Computed values

| Crystal | System | Method | Remark | Result |
|---|---|---|---|---|
| BF3 adsorbate on the (0001) surface of α-quartz SiO2 with a geminal silanol coverage of 9.7 per nm² | coverage 0.70 per nm², intact | r²SCAN+rVV10 | - | distortion energy of the surface on adsorption 0.46 eV; E(adsorbate in adsorbed geometry) − E(relaxed free adsorbate) 1.06 eV; interaction energy between the distorted adsorbate and distorted surface -2.18 eV; nonlocal dispersion contribution to the adsorption energy -0.17 eV; change in zero-point vibrational energy on adsorption 0.03 eV; highest-frequency harmonic mode of the adsorbate 1279 cm-1 |
| amorphous InGaZnO4 of low density (5.24 g/cm³) | O atom (bonded to 2 In and 1 Ga; 2.86 Å from the defect) at an O vacancy holding two H (charge 0; as two H on metals; the missing O was bonded to 2 Ga and 1 Zn; nearest metals Ga at 1.9 Å, Zn at 2.1 Å, Ga at 2.2 Å, In at 3.4 Å and Ga at 3.7 Å) | DFT (r2SCAN) | such values missed their lab check; a learned potential made the glass | ¹⁷O C_Q 4.75 MHz; quadrupolar asymmetry parameter ηQ 0.78 |